{"formula": "trigonal ZrHf2SiC4", "sg": "P3m1, No. 156", "case": "P3m1 order with 40% unlike pairs", "xc": "r2SCAN meta-GGA", "calculated E_gap [eV]": 1.3}
{"formula": "orthorhombic yttrium indium aluminum nitride YIn3AlN5", "sg": "Imm2, No. 44", "case": "on the lattice of ScIn3AlN5", "xc": "HSE06 hybrid DFT", "calculated E_gap [eV]": 1.5}
{"formula": "monoclinic BiAc2Li4Na2Sb3", "sg": "Cm, No. 8", "xc": "HSE06 hybrid DFT", "calculated E_gap [eV]": 0.8}
{"formula": "tetragonal Ba2SeTe", "sg": "P4/nmm, No. 129", "xc": "DD-PBE0", "calculated E_gap [eV]": 2.5}
{"formula": "rhombohedral magnesium tin hydride MgSnH6", "sg": "R-3, No. 148", "xc": "HSE06 hybrid DFT", "calculated E_gap [eV]": 1.9}
{"formula": "Mo4ZrSTe9", "sg": "Cm", "xc": "GAM", "calculated E_gap [eV]": 0.0}
{"formula": "orthorhombic AlGa2AsP2", "sg": "C2221, No. 20", "xc": "HSE06@PBE", "calculated E_gap [eV]": 2.1}
{"formula": "cubic Ti-Ir-Al compound TiIr2Al", "sg": "Fm-3m, No. 225", "xc": "TM", "calculated E_gap [eV]": 0.0}
{"formula": "rhombohedral lanthanum yttrium hafnium oxide LaY3Hf4O14", "sg": "R-3m, No. 166", "case": "-0.5% biaxial strain in the (0001) plane", "xc": "HSE06 hybrid DFT", "calculated E_gap [eV]": 5.2}
{"formula": "SnH3Br", "sg": "Pmn21", "xc": "TM", "calculated E_gap [eV]": 3.8}
{"formula": "monoclinic magnesium lanthanum tantalum oxide Mg2LaTaO6", "sg": "C2/m, No. 12", "xc": "M06", "calculated E_gap [eV]": 5.4}
{"formula": "triclinic C6H14N4O4S2", "sg": "P-1, No. 2", "xc": "RS-DDH", "calculated E_gap [eV]": 5.4}